Ca<sub>2</sub>Sn<sub>3</sub> in #127 by r2SCAN -> Ca 3d contribution to N(E<sub>F</sub>) in states per eV per Ca atom 0.25, Sn 5s contribution to N(E<sub>F</sub>) in states per eV per Sn atom 0.086, Sn 5p contribution to N(E<sub>F</sub>) in states per eV per Sn atom 0.42
CaZrSb in #139 by r²SCAN+rVV10 -> Ca 3d contribution to N(E<sub>F</sub>) in states per eV per Ca atom 0.41, Zr 4d contribution to N(E<sub>F</sub>) in states per eV per Zr atom 1.40, Sb 5s contribution to N(E<sub>F</sub>) in states per eV per Sb atom 0.010, Sb 5p contribution to N(E<sub>F</sub>) in states per eV per Sb atom 0.10
Cu<sub>13</sub>Si<sub>2</sub> in #2 by r2SCAN -> Cu 3d contribution to N(E<sub>F</sub>) in states per eV per Cu atom 0.089, Si 3p contribution to N(E<sub>F</sub>) in states per eV per Si atom 0.36
NbMnP in #11 by r2SCAN -> Nb 4d contribution to N(E<sub>F</sub>) in states per eV per Nb atom 0.61, Mn 3d contribution to N(E<sub>F</sub>) in states per eV per Mn atom 0.59, P 3p contribution to N(E<sub>F</sub>) in states per eV per P atom 0.076
Sc2Zn3Ge in Pmm2 by r2SCAN -> Sc 3d contribution to N(E<sub>F</sub>) in states per eV per Sc atom 1.21, Zn 3d contribution to N(E<sub>F</sub>) in states per eV per Zn atom 0.018, Ge 4s contribution to N(E<sub>F</sub>) in states per eV per Ge atom 0.011, Ge 4p contribution to N(E<sub>F</sub>) in states per eV per Ge atom 0.19
ScFeBC in #129 by r2SCAN -> Sc 3d contribution to N(E<sub>F</sub>) in states per eV per Sc atom 0.19, Fe 3d contribution to N(E<sub>F</sub>) in states per eV per Fe atom 0.64, B 2p contribution to N(E<sub>F</sub>) in states per eV per B atom 0.13, C 2p contribution to N(E<sub>F</sub>) in states per eV per C atom 0.20
CaSnSb in #63 by r²SCAN+rVV10 -> Ca 3d contribution to N(E<sub>F</sub>) in states per eV per Ca atom 0.28, Sn 5s contribution to N(E<sub>F</sub>) in states per eV per Sn atom 0.055, Sn 5p contribution to N(E<sub>F</sub>) in states per eV per Sn atom 0.55, Sb 5s contribution to N(E<sub>F</sub>) in states per eV per Sb atom 0.035, Sb 5p contribution to N(E<sub>F</sub>) in states per eV per Sb atom 0.31
Ca<sub>3</sub>Rh<sub>2</sub>Ga<sub>3</sub> in #62 by r2SCAN -> Ca 3d contribution to N(E<sub>F</sub>) in states per eV per Ca atom 0.33, Rh 4d contribution to N(E<sub>F</sub>) in states per eV per Rh atom 0.43, Ga 4s contribution to N(E<sub>F</sub>) in states per eV per Ga atom 0.030, Ga 4p contribution to N(E<sub>F</sub>) in states per eV per Ga atom 0.57
Hf<sub>2</sub>Ni<sub>5</sub>Cu<sub>2</sub> in #12 by r2SCAN -> Hf 5d contribution to N(E<sub>F</sub>) in states per eV per Hf atom 0.60, Ni 3d contribution to N(E<sub>F</sub>) in states per eV per Ni atom 0.47, Cu 3d contribution to N(E<sub>F</sub>) in states per eV per Cu atom 0.17
NdPt<sub>3</sub>B in #99 by r2SCAN -> Nd 5d contribution to N(E<sub>F</sub>) in states per eV per Nd atom 0.18, Pt 5d contribution to N(E<sub>F</sub>) in states per eV per Pt atom 0.053, B 2p contribution to N(E<sub>F</sub>) in states per eV per B atom 0.088
In<sub>4</sub>PbBi<sub>3</sub> in #140 by r²SCAN+rVV10 -> In 5s contribution to N(E<sub>F</sub>) in states per eV per In atom 0.12, In 5p contribution to N(E<sub>F</sub>) in states per eV per In atom 0.20, Pb 6s contribution to N(E<sub>F</sub>) in states per eV per Pb atom 0.058, Pb 6p contribution to N(E<sub>F</sub>) in states per eV per Pb atom 0.15, Bi 6s contribution to N(E<sub>F</sub>) in states per eV per Bi atom 0.023, Bi 6p contribution to N(E<sub>F</sub>) in states per eV per Bi atom 0.57
MgNi<sub>4</sub>Sn<sub>6</sub> in #121 by r2SCAN -> Ni 3d contribution to N(E<sub>F</sub>) in states per eV per Ni atom 0.44, Sn 5s contribution to N(E<sub>F</sub>) in states per eV per Sn atom 0.12, Sn 5p contribution to N(E<sub>F</sub>) in states per eV per Sn atom 0.29